Simulation summary

Q: What does r2SCAN meta-GGA give for ScCu9Sn2 in R-3m?
A: The absorption cross section per particle volume (C_abs/V) for a small sphere immersed in water, 400 to 700 nm is 15 μm²/μm³ and the absorption cross section per particle volume (C_abs/V) for a small sphere immersed in water, 700 to 1350 nm is 3.0 μm²/μm³.

Q: What does r2SCAN meta-GGA give for monoclinic Ba2In3Sn2 in C2/m, #12?
A: The formation energy per atom is -0.57 eV per atom.

Q: What does r2SCAN meta-GGA give for tetragonal Nb2CrRh in P4/mmm, #123?
A: The hyperbolic spectral bandwidth Δ(ħω) is 0.00 eV and the average interband ε₂ between 800 and 2500 nm is 49.

Task: estimate the r²SCAN+rVV10 result for monoclinic Ta2MoS6 in C2/m, #12.
Answer: 5d-projected electron count per Ta site in the occupied bands 3.7, 4d-projected electron count per Mo site in the occupied bands 5.2, occupied Mo 4d band center relative to the Fermi level -3.01 eV, 3p-projected electron count per S site in the occupied bands 4.4 and occupied S 3p band center relative to the Fermi level -3.54 eV

Q: What does r²SCAN+U give for VW3(PO4)6 in P1?
A: The P–O nearest-neighbor distance is 1.48 angstrom, the W–O nearest-neighbor distance is 1.88 angstrom and the V–O nearest-neighbor distance is 1.97 angstrom.

Q: What does r2SCAN meta-GGA give for rhombohedral LaPt9In2 in R-3m, #166?
A: The 5s-projected electron count per In site in the occupied bands is 1.3, the occupied In 5s band center relative to the Fermi level is -4.82 eV, the 5p-projected electron count per In site in the occupied bands is 1.8 and the occupied In 5p band center relative to the Fermi level is -4.36 eV.

Task: estimate the r2SCAN meta-GGA result for orthorhombic Au6ZnAl2 in Fmmm, #69.
Answer: reflectivity for light of wavelength 450 nm 66 %, reflectivity for light of wavelength 550 nm 73 %, reflectivity for light of wavelength 633 nm 80 % and reflectivity for light of wavelength 650 nm 80 %

Task: estimate the r2SCAN meta-GGA result for RhBi2 in P21/c.
Answer: shear modulus of elasticity 44.5 GPa, Young's modulus 115 GPa, Poisson's ratio σ 0.29, density 11.6 g/cm^3, B 90.9 GPa and universal anisotropy factor A_U 0.97
Measurements on RhBi2 (P21/c) find a density of 11.86 g/cm³ (α, pycnometric).

Q: What does r2SCAN meta-GGA give for tetragonal SrAg2Ge2 in I4/mmm, #139?
A: The ω_p is 5.42 eV, the √⟨v_F²⟩ is 9.03 ×10⁵ m/s, the interconnect figure of merit ρλ is 15.5 ×10⁻¹⁶ Ω m², the minimum plasma frequency is 4.91 eV, the largest principal value of ω_p is 6.34 eV and the product of resistivity and electron mean free path along the most favourable axis is 11.7 ×10⁻¹⁶ Ω m².

Q: What does r2SCAN meta-GGA give for HoMnGe in Pnma?
A: The N(E_F) is 0.82 per eV per atom.

Task: estimate the r²SCAN+U+rVV10 result for trigonal K3Fe2Cl9 in P-3m1, #164.
Answer: shear modulus of elasticity 13.7 GPa, Young's modulus 35.0 GPa, Poisson's ratio σ 0.28, density 2.66 g/cm^3, B 26.4 GPa and universal anisotropy factor A_U 0.53

Q: What does r²SCAN+U shifted to the HSE06 gap give for hexagonal Ca5Pb9MnSi9O33 in P-6, #174?
A: The static refractive index n(0) is 1.89, the ion-clamped dielectric constant is 3.55, the refractive index at a wavelength of 589 nm is 1.93, the optical anisotropy Δn in the long-wavelength limit is 0.009, the birefringence value (Δn) at λ = 589 nm is 0.011 and the V_d is 30.
As measured, it has a refractive index of 1.945 (ganomalite, at 589 nm, along c).

Q: What does r2SCAN meta-GGA give for tetragonal Sc2CuAg3 in P4mm, #99?
A: The Sc 3d projected DOS at the Fermi level (states/eV per Sc atom) is 0.56, the Cu 3d projected DOS at the Fermi level (states/eV per Cu atom) is 0.036 and the Ag 4d projected DOS at the Fermi level (states/eV per Ag atom) is 0.022.

Task: estimate the r2SCAN meta-GGA result for triclinic ZnGa2TeS3 in P1, #1.
Answer: average Bader volume of Zn 14.3 Å^3, average Bader volume of Ga 13.9 Å^3, average Bader volume of Te 36.7 Å^3 and average Bader volume of S 28.4 Å^3

Q: What does r2SCAN meta-GGA give for tetragonal Ni2Rh4IrPt in P4/mmm, #123?
A: The Ni–Rh nearest-neighbor distance is 2.64 angstrom, the Rh–Ir nearest-neighbor distance is 2.64 angstrom and the Ni–Pt nearest-neighbor distance is 2.66 angstrom.

Task: estimate the r2SCAN meta-GGA result for Cs2BaCeO4 in P2/m.
Answer: calculated minimum direct energy gap 2.34 eV